DFT results

According to PBE0-D3(BJ)//ωB97X-D3(BJ), the gas-phase DI process e⁻ + InH(OH2) → 2e⁻ + InH⁺ + H2O (remark: not checked against measurements) has a 0 K thermochemical threshold energy of 8.20 eV.
According to PBEsol on HSE06 geometries, a substitutional indium impurity at the aluminum site (In_Al) in α-aluminum oxide (charge +1, spin 1/2, about C1 symmetry, nucleus: In with 6 O at 1.99 to 2.37 Å, part of the defect, 2.37 Å from the atom with the most spin) (remark: the isotropic part lacks core polarization) has an isotropic hyperfine coupling constant a_iso for ¹¹⁵In of -100 MHz and a ¹¹⁵In dipolar hyperfine coupling T (A∥ = A_iso + 2T) of 6.02 MHz.
According to r²SCAN+rVV10, the etch step CH3Cl(g) → CH3 (on 1 O) + Cl (on 1 W) (CH3Cl breaking its C-Cl bond) on bare (001) surface of monoclinic WO3 (surface area of 1.08 nm² per cell) (remark: not checked against measurements) has an intrinsic activation energy (relative to the adsorbed reactant) of 1.70 eV, an energy of the TS referenced to the separated reactants of 0.98 eV, an energy barrier for the back reaction of 1.36 eV and an overall activation barrier (maximum energy increase from any state to a subsequent one) of 1.70 eV.
At the binary-encounter-Bethe (BEB) theory on Hartree-Fock orbitals with an ωB97M-V threshold level, gaseous NEt2 (name: diethylaminyl radical) (remark: not checked against measurements) shows a total electron-impact ionization cross section Q_ion(10 eV) of 0.0598 Å², a total electron-impact ionization cross section Q_ion(12 eV) of 0.247 Å², a total electron-impact ionization cross section Q_ion(15 eV) of 1.08 Å², a total electron-impact ionization cross section Q_ion(20 eV) of 3.70 Å², a total electron-impact ionization cross section Q_ion(30 eV) of 7.90 Å² and a total electron-impact ionization cross section Q_ion(50 eV) of 11.6 Å².
According to PBEsol ΔSCF on r²SCAN+rVV10 geometries, an S atom (bonded to 2 H, and to Ni of the surface) of intact adsorbed H2S on clean NiAl(110) slab (1.08 nm⁻² coverage) (remark: its lab check passed, but had no case like this) has a S 2p3/2 binding energy (referenced to the Fermi level, calibrated to one measured line) of 163.94 eV.
According to HSE06-D3(BJ)//r²SCAN+rVV10, the reaction Ru(PhEt)(Et-chd·H)* + H2 → RuH(PhEt)* + Et-chd·H2 on amorphous TiO2 with 4.1 OH per nm², carrying the product of O-H* + Ru(PhEt)(Et-chd) → O-Ru(PhEt)(Et-chd·H)* (1.46 nm² cell) (remark: not checked against measurements; one patch of a glass that a learned potential made; the precursor's own reaction is doubtful) has an adsorbed-product state energy with respect to the isolated reactants of -0.36 eV, a reaction energy from the separated reactants to the separated products of 0.39 eV, a ΔE, separated reactants → separated products, annealed surface of -0.06 eV and a ΔE_des (gaseous product) of 0.76 eV.
According to RPBE on rescaled r²SCAN geometries, a free-standing 1.12 nm thick (111) film of RhAl (rhodium aluminide) (Pm-3m) (13 atomic layers thick, Al-terminated top and bottom, current in the [1-21] direction at 300 K) (remark: not checked against measurements) has a ballistic conductance per unit width for a Fermi level shift of -0.2 eV of 8.30 G₀/nm, a ballistic conductance per unit width for a Fermi level shift of -0.1 eV of 8.38 G₀/nm, a ballistic conductance per unit width for a Fermi level shift of +0.1 eV of 7.32 G₀/nm and a ballistic conductance per unit width for a Fermi level shift of +0.2 eV of 5.38 G₀/nm.
At the r²SCAN+rVV10 level, GeF4 adsorbed on the α-cristobalite SiO2 (101) surface (4.9 single silanols nm⁻²) (adsorbed without dissociation, 0.61/nm²) (remark: at best metastable, as a reacted form is lower in r2SCAN+rVV10) shows a Q_Bader(adsorbate), net of -0.09 e and a ΔE_vac on adsorption of 0.47 eV.
According to r²SCAN+rVV10, a 5-layer stack of BN in Ab Bc Ca Bc Ca stacking (sites lettered from the bottom, anions in capitals) has a lattice constant a (taken from the isolated layer and kept fixed) of 2.498 Å, an electrostatic potential of the top vacuum region relative to the bottom one of 239.8 mV and an out-of-plane 2D polarization (positive upward) of 2.123 pC/m.
According to r²SCAN on r²SCAN+rVV10 geometries, one NO molecule in borophosphosilicate glass (BPSG) with 3 B and 2 P atoms per 14 Si atoms (Si28B6P4O75 cell) (at the limiting constriction of one cell, ringed by 5 Si, 3 B, 2 P and 10 O atoms, centre 1.93 Å from the nearest atom of the unperturbed matrix, nearest contact N–O at 2.33 Å) (remark: not checked against measurements; the glass is a bond-switching model; the search can miss sites where the gas takes an electron or reacts) has an ETS − E_gas for permeation (TS: highest point of the easiest path through the glass, gas: free-gas reference state) of 0.94 eV and an activation energy for diffusion, from the most stable site to the top of the easiest path through the glass of 1.09 eV.
At the r²SCAN+rVV10 with HSE06 band edges level, a substitutional titanium impurity at the cadmium site (Ti_Cd) in wurtzite cadmium sulphide (chemical potentials referenced to the elemental phases) (remark: not checked against measurements) shows an energy of defect formation with the Fermi level at the gap centre of -1.35 eV and a favoured charge state with the Fermi energy at the middle of the band gap of 2 e.
According to PBE0-D3(BJ)//ωB97X-D3(BJ), the gas-phase dissociative electron attachment e⁻ + SnMe3(OSiH3) → SnMe3 + SiH3O⁻ (remark: not checked against measurements) has a 0 K thermochemical threshold energy of 1.16 eV.